First-principles data

Compound; System; Method; Remark; ¹¹⁵In quadrupolar coupling constant C_Q [MHz]; Electric-field-gradient (EFG) asymmetry η
amorphous In2O3; "In atom (neighbours O at 2.06, 2.14 and 2.17 Å; H at 1.78 and 2.20 Å; nearest metal In at 3.35 Å; 1.78 Å from the defect) at an O vacancy holding two H (charge 0; as two H on metals; the missing O was bonded to 4 In; nearest metals In at 2.0 Å, In at 2.1 Å, In at 2.9 Å, In at 3.2 Å and In at 3.6 Å)"; HSE06 on r2SCAN geometries; "such values missed their lab check, which had only other elements; a learned potential made the glass; the structure isn't a minimum in HSE06"; 221; 0.65
amorphous In-Zn oxide (In:Zn = 1:1); "In atom (with a share of the trapped electrons; neighbours O at 2.08, 2.18, 2.33 and 2.57 Å; nearest metal Zn at 2.82 Å; 3.64 Å from the defect) at interstitial H (charge -1; as a hydroxyl; nearest metals Zn at 2.4 Å, Zn at 2.4 Å, Zn at 2.5 Å, In at 2.7 Å and In at 3.0 Å)"; LAK on r2SCAN geometries; "such values missed their lab check, which had only other elements; a learned potential made the glass; it may ionize in a larger cell; metals trap two of the electrons, and in HSE06 such forms are almost never as stable as charge +1"; -357; 0.57